## CaNb3O8 [P1], Zr substituting for Nb (site 3 of 3), 1 in 9
PET-OMat-S (machine-learned potential) results
substitution energy: -3.26 eV

## 4H-SiC, point defect Ni_{Si} (site 2 of 2), 1 in 16
MS1 results
remark: doubtful: it includes the strain energy of another functional's geometry
substitution energy: 4.17 eV

## NaPdTl2F6 [I4/mmm], point defect Ge_{Tl}, 1 in 6
DFT-PBEsol results
substitution energy: -0.85 eV

## stannite Cu2CdSnS4 [I-42m], point defect Co_{Cu}, 1 in 8
N12 results
remark: doubtful: it includes the strain energy of another functional's geometry
substitution energy: 1.01 eV

## HfRuRhIn [F-43m], point defect Al_{In}, 1 in 8
DFT-HSE06 results
substitution energy: -1.14 eV

## Na2AgP [Cmcm], K substituting for Na, 1 in 16
r2SCAN+D3(BJ) results
substitution energy: 0.24 eV

## Mg2TiSiN4 [Pmn2_1], point defect O_{N} (site 1 of 3), 1 in 16
SCAN results
remark: doubtful: it includes the strain energy of another functional's geometry
substitution energy: -1.76 eV

## VRuGa [I4mm], point defect W_{V}, 1 in 9
SCAN+rVV10 results
remark: doubtful: it includes the strain energy of another functional's geometry
substitution energy: 1.13 eV

## bcc Fe [Im-3m], point defect Mg_{Fe}, 1 in 32
MACE-MPA-0 (machine-learned potential) results
substitution energy: 0.88 eV

## AuAgIn [P3m1], point defect Zn_{In} (site 4 of 4), 1 in 16
DFT-HSE06 results
remark: doubtful: it includes the strain energy of another functional's geometry
substitution energy: 0.01 eV

## Mg5RhCu4 [P4/mmm], point defect Al_{Mg} (site 2 of 3), 1 in 20
SevenNet-l3i5 (machine-learned potential) results
substitution energy: -0.51 eV

## rock-salt ScSe, point defect Lu_{Sc}, 1 in 16
r2SCAN+SOC results
remark: doubtful: it includes the strain energy of another functional's geometry
substitution energy: 0.09 eV

## Zr2AgIn [I4/mmm], Ga substituting for In, 1 in 8
r2SCAN+rVV10 results
substitution energy: -0.25 eV

## AlB2-type ScB2, point defect C_{B}, 1 in 16
DFT (LDA) results
remark: doubtful: it includes the strain energy of another functional's geometry
substitution energy: 0.36 eV

## LiNbO3-type LiTaO3, point defect Ru_{Li}, 1 in 8
vdW-DF2 results
remark: doubtful: it includes the strain energy of another functional's geometry
substitution energy: 5.97 eV

## Ru2PtNiAl4 [P4mm], Pd substituting for Ru (14-fold site), 1 in 8
DFT-HSE06 results
remark: doubtful
substitution energy: -0.53 eV

## TaVPd6 [P4/mmm], point defect Nb_{Ta}, 1 in 4
PET-OMat-S (machine-learned potential) results
substitution energy: 0.33 eV

## Sc5Si3 [P63/mcm], Lu substituting for Sc (15-fold site), 1 in 30
OFR2 results
remark: doubtful: it includes the strain energy of another functional's geometry
substitution energy: 0.08 eV

## Ca2ScSbO6 [P2_1/c], point defect Bi_{Sb}, 1 in 4
DFT-r2SCAN results
remark: doubtful
substitution energy: 2.94 eV

## Sc3ZnN2 [P6_3/mmc], point defect In_{Zn}, 1 in 8
DFT-PBEsol results
substitution energy: -0.86 eV

## Ti13Nb3 [Amm2], point defect Hf_{Ti} (site 1 of 7), 1 in 26
DFT-r2SCAN results
substitution energy: 0.18 eV

## Ba2SiSe4 [P2_1/m], point defect Ge_{Si}, 1 in 4
r2SCAN+rVV10 results
substitution energy: 0.81 eV

## Nb4O5 [P42/nmc], Zr substituting for Nb, 1 in 16
DFT-HSE06 results
remark: doubtful: it includes the strain energy of another functional's geometry
substitution energy: -1.22 eV

## tetragonal VIr, point defect Pb_{Ir}, 1 in 16
optB88-vdW results
remark: doubtful: it includes the strain energy of another functional's geometry
substitution energy: 2.76 eV

## Ca2TiPt3Si4 [C222], point defect Co_{Pt} (4-fold site), 1 in 9
DFT-PBEsol results
substitution energy: 1.76 eV

## Y4CuSeS2 [P2/m], point defect Sc_{Y} (next to 2 Cu, 3 S and 1 Se), 1 in 16
PET-OMat-S (machine-learned potential) results
substitution energy: 0.39 eV

## Bi2SSeCl2 [P3m1], Sb substituting for Bi (next to 3 Cl and 3 Se), 1 in 8
r2SCAN+D3(BJ) results
substitution energy: 0.50 eV

## Hf2ZrSe2Te4 [P3m1], As substituting for Se (next to 3 Zr), 1 in 8
r2SCAN+D3(BJ) results
substitution energy: 1.66 eV

## CdHg2Zn2Se5 [F222], point defect Sb_{Se} (next to 2 Hg and 2 Zn), 1 in 15
DFT-HSE06 results
remark: doubtful: it includes the strain energy of another functional's geometry
substitution energy: 2.14 eV

## rutile VO2, point defect Br_{O}, 1 in 16
DFT-r2SCAN results
remark: doubtful: the cells may differ in a second way, such as a distortion that only some of them made, so their differences needn't come from the stated change
substitution energy: 3.42 eV

## In3Ga3As2Sb4 [P3m1], point defect Pb_{In} (site 1 of 3), 1 in 9
DFT (LDA) results
remark: doubtful: it includes the strain energy of another functional's geometry
substitution energy: 0.91 eV

## orpiment (As2S3) [P21/c], Bi substituting for As (site 2 of 2), 1 in 16
HSE06+D3(BJ) results
remark: doubtful: it includes the strain energy of another functional's geometry
substitution energy: -0.26 eV